Computed values

Calculations on substitutional Cr on the Mo site in hexagonal MgMoN$_{2}$ (P6$_{3}$/mmc, #194) (12.5% Cr) with HSE06 hybrid DFT yield a calculated largest spacing between adjacent energy levels near the Fermi level of 0.743 eV and a calculated energy gap between occupied and unoccupied states of 0.743 eV.